Calculated properties

Q: What does ωB97X-D3(BJ) give for gaseous IrO2Br2 (name: dibromodioxoiridium)?
A: The zero-point energy is 0.197 eV, the lowest harmonic wavenumber is 81 cm-1 and the highest harmonic wavenumber is 1014 cm-1.

Q: What does optB88-vdW//rev-vdW-DF2 give for CHCCHCHC adsorbed on Si-terminated NbSi2(10-12) (remark: the same calculation in rev-vdW-DF2 missed its lab check)?
A: The formation energy (against CH4(g) and H2(g)) is 5.32 eV.

Task: estimate the transition-state theory on optB88-vdW//r2SCAN+rVV10 result for the reaction [C5H13O2Si]* + Ru(tmm)(CO)3 → [C5H13O2Si]Ru(tmm)(CO)2* + CO (Ru(tmm)(CO)3 = tricarbonyl(trimethylenemethane)ruthenium) at a full inhibitor layer of trimethoxy(propyl)silane (bound by Si(nPr)(OMe)3 + H* → SiC5H13O2* + CH4O; 2.8 per nm²) on amorphous SiO2 with 4.1×10¹⁴ OH/cm² (at a gas pressure of 10 Pa, in a 1.45 nm² simulation cell) (remark: not checked against measurements; one patch of a glass that a learned potential made; the separated products may be too high; the slab has a lower form; with estimated vibrations).
Answer: Arrhenius activation energy of desorption of the gaseous product (250 °C) 0.23 eV and log10 of the rate constant of desorption of the gaseous product in s⁻¹ (250 °C) 11.2

Task: estimate the RPBE//rev-vdW-DF2 result for the surface reaction Zn(C2H5)(ads) + RuOF4(ads) → Zn(C2H5)F(ads) + RuOF3(ads) on Ru(0001) (remark: this method puts whole depositions too far uphill).
Answer: reaction energy (each species adsorbed separately) -0.36 eV

Task: estimate the PBE0-D3(BJ)/SMD//B3LYP-D4 result for the breaking of the Zr-O bond in a cluster model of ZrO2, Zr(OH)2F-OZr(OH)3, by HF with H3O⁺ participation in the aqueous phase (3 additional explicit water molecules, 1 M preassociated etchant, incoming ligand binds to the metal first) (remark: this method missed its lab check; in ωB97M-V/SMD it lies below a neighboring minimum, so is no barrier from that side; includes the metal's uptake of water; the metal may hold too few waters; forms with a further bridge, which can be much lower, were left out).
Answer: Gibbs energy of the third transition state relative to the separated reactants (2 H transfers, 25 °C) -100.4 kJ/mol

Task: estimate the optB88-vdW//rev-vdW-DF2 result for SiH3CH3 adsorbed on Si-terminated PtSi(011) (axes b < a < c) (remark: the same calculation in rev-vdW-DF2 missed its lab check).
Answer: adsorption energy (negative if bound) -0.38 eV and formation energy (against CH4(g), SiH4(g) and H2(g)) -0.14 eV

Task: estimate the HSE06 on r2SCAN geometries result for an O atom (neighbours Ga at 1.81 Å (which has 4 O), Ga at 1.86 Å (3 O), In at 2.14 Å (6 O); 3.06 Å from the defect) at an O vacancy (charge 0; the missing O was bonded to 1 Ga and 2 Zn; nearest metals Ga at 1.4 Å, Zn at 1.8 Å, Ga at 2.9 Å, Zn at 3.1 Å and Ga at 3.8 Å) in amorphous InGaZnO4 of low density (5.53 g/cm³) (remark: such values missed their lab check; a learned potential made the glass).
Answer: quadrupole coupling C_Q of ¹⁷O 5.39 MHz and field-gradient asymmetry η 0.52

Task: estimate the RPBE//rev-vdW-DF2 result for bond scission in Mo(NH2)Cl* to give MoCl* and NH2* on a β-Mo2N(001) slab terminated by Mo and N atoms (remark: the program warned about an electronic state).
Answer: activation barrier from the adsorbed reactant 1.00 eV

Q: What does HISS + transition-state theory with a kT/h prefactor give for an N dangling bond bonded to two Si and one Ga, close to the interface of Si3N4 on polar GaN faces (1.4 Å into the amorphous Si3N4 from interface 1, the Ga face, (0001), of GaN against Si3N4, total charge +1, reaction: N-H + H on an anion → bare N + H2) (remark: one path at one site in one model; a lower spin state wasn't relaxed; not checked against measurements)?
A: The log10 of the zero-point-corrected forward rate per second (at 125 °C) is -53.0 and the log10 of the zero-point-corrected forward rate per second (at 400 °C) is -25.8.

Q: What does r2SCAN+rVV10 give for F at an interstitial site in 2H-WSe2?
A: The Bader charge of the F atom (defect charge -1) is -0.76 e.

Task: estimate the ωB97M-V/C-PCM//B3LYP-D4 with no outer waters result for the aqueous equilibrium [La(H2O)9]³⁺ + C2H6O7P2²⁻ ⇌ [La(C2H6O7P2)(H2O)6]⁺ + 3 H2O (ligand, in any protonation state: 1-hydroxyethane-1,1-diphosphonate) (remark: the same calculation in ωB97M-V/SMD missed its lab check).
Answer: log10 of the binding constant at 25 °C 21.5

Task: estimate the optB88-vdW//rev-vdW-DF2 result for the reaction RuF5* + Al* → RuF4* + AlF* on Al-terminated RuAl(100) (remark: the same calculation in rev-vdW-DF2 missed its lab check; the saddle is only one stage's, and another may be higher; DFT didn't follow the whole path).
Answer: activation barrier from the separately adsorbed reactants 0.28 eV

Q: What does r2SCAN + T-matrix and Boltzmann transport give for a vanadium substitutional in diamond cubic Si (Fd-3m, #227) (within the relaxation time approximation at 300 K, 1 × 10^20 defects per cm^3, each with charge -1 and 2 unpaired electrons, no scattering by free carriers) (remark: this method missed its lab check on dopants that give free carriers; leaves out scattering by the defect's spin or reorientation)?
A: The phonon frequency (below which 50% of the heat is carried) is 1.7 THz and the phonon mean free path (below which 50% of the heat is carried) is 1400 nm.

Q: What does r2SCAN+rVV10 give for magnesium- and tantalum-codoped wurtzite AlN, with 16.7% and 8.33% of cation sites occupied, respectively ((0001) film, equibiaxial strain +3%, one SQS realization, cell contents Al36Mg8Ta4N48)?
A: The mean Born effective charge of N (perpendicular to c) is -2.56 e and the mean Born effective charge of N (along c) is -2.81 e.

Q: What does CCSD(T)//ωB97X-D3(BJ) give for the gas-phase dissociative electron attachment e⁻ + SnOCl → SnCl⁻ + O (remark: not checked against measurements)?
A: The thermochemical threshold energy at 0 K is 1.98 eV.

Q: What does r2SCAN+rVV10 give for anatase-phase TiO2 in which 4 In and 4 Sb replace Ti atoms in a cell of 8 formula units (space group I-4m2, lowest-energy configuration sampled, fully relaxed at zero pressure) (remark: not checked against measurements)?
A: The effective coordination number of In is 5.6, the largest displacement of In from its ideal site is 0.00 Å and the largest displacement of O from its ideal site is 0.24 Å.

Q: What does ωB97M-V//ωB97X-D3(BJ) give for the gas-phase reaction HfCp2Cl2 + Si(OH)(NH2)3 → Hf(OSi(NH2)3)Cp2Cl + HCl (second reactant: a molecular model of a silanol on nitride; surface modeled: silicon nitride) (remark: not checked against measurements)?
A: The reaction enthalpy at 298 K is 5.6 kJ/mol, the Gibbs energy of reaction at 100 °C and 1 bar is 23.1 kJ/mol, the Gibbs energy of reaction at 200 °C and 1 bar is 28.7 kJ/mol, the Gibbs energy of reaction at 300 °C and 1 bar is 34.5 kJ/mol and the Gibbs energy of reaction at 400 °C and 1 bar is 40.3 kJ/mol.

Task: estimate the r2SCAN + Boltzmann transport with a constant relaxation time result for B2 MgAg (Pm-3m) (r2SCAN structure) (remark: this method missed its lab check on Hall coefficients for a constant mean free path).
Answer: ordinary weak-field Hall coefficient at 295 K (negative if electron-like) -0.031 ×10⁻¹⁰ m³/C

Task: estimate the r2SCAN on HSE06 geometries result for Mg on Si's site in β-Si3N4 (P63/m) (charge 0, spin 1, about Cs symmetry, nucleus: N with 3 Si at 1.74 to 1.77 Å, 2.84 Å from the atom with the most spin, mean of 2 alike) (remark: in a test radical the isotropic part was over 25% off the all-electron value).
Answer: isotropic ¹⁴N hyperfine coupling a 4.17 MHz and axial ¹⁴N hyperfine coupling b (A∥ = a + 2b) 2.83 MHz

Task: estimate the RPBE//PBE0-D3(BJ) result for the gas-phase reaction Ta(N(CH3)2)5 → TaH(N(CH3)2)4 + CH3NCH2 (remark: not checked against measurements).
Answer: reaction enthalpy at 298 K 81.9 kJ/mol

Task: estimate the transition-state theory on rev-vdW-DF2//r2SCAN+rVV10 result for the reaction aniline → NHPh* + H* (by N-H scission) on bare molybdenum(110) (at a gas pressure of 10 Pa, in a 1.12 nm² simulation cell) (remark: this method missed its lab check on sticking probabilities).
Answer: Arrhenius activation energy of the reaction from the adsorbed state (250 °C) 0.73 eV, log10 of the rate constant of the reaction from the adsorbed state in s⁻¹ (250 °C) 6.4, log10 of the reverse rate constant in s⁻¹ (250 °C) 3.1 and log10 of the reaction probability per collision (250 °C) 0.0

Task: estimate the LAK on r2SCAN geometries result for a Zn atom (neighbours O at 1.91, 1.98 and 1.99 Å; nearest metal Ga at 2.71 Å; 2.99 Å from the defect) at an O vacancy holding one H (charge 0; as H on metal; the missing O was bonded to 2 Ga and 2 Zn; nearest metals Zn at 1.4 Å, Ga at 1.9 Å, Ga at 2.3 Å, Zn at 2.6 Å and Zn at 3.0 Å) in amorphous mixed oxide of indium, gallium and zinc in the atomic proportions 1:1:4 (remark: not checked against measurements; a learned potential made the glass; the isotropic part lacks core polarization; this form is never the stable one in HSE06).
Answer: isotropic ⁶⁷Zn hyperfine coupling 187 MHz, principal ⁶⁷Zn hyperfine value (smallest in size) 172 MHz, principal ⁶⁷Zn hyperfine value (middle in size) 179 MHz and principal ⁶⁷Zn hyperfine value (largest in size) 209 MHz

Task: estimate the DD-PBE0 on HSE06 geometries result for Cu on Ge's site in rutile GeO2 (P42/mnm) (charge -1, spin 1, about D2h symmetry, nucleus: Ge with 6 O at 1.84 to 1.92 Å, 2.85 Å from the atom with the most spin, mean of 2 alike).
Answer: quadrupole coupling eQVzz/h of ⁷³Ge -24.3 MHz and net spin on the atom (in its Voronoi cell) -0.001 electrons

Task: estimate the r2SCAN meta-GGA result for the γ-line for a rigid shift of 1/6[11-2] on the (111) plane of Ge (Fd-3m, #227) (glide set, 3% tensile strain normal to the slip plane, including the work done against the constant normal stress).
Answer: slip vector length 2.318 Å